DFT results

- MoIr4Cu3Al4 (100) [No. 5], film thickness 12.2 Å: vdW-DF3-opt1 (remark: doubtful: it includes the strain energy of another functional's geometry) surface energy γ 2.34 J/m2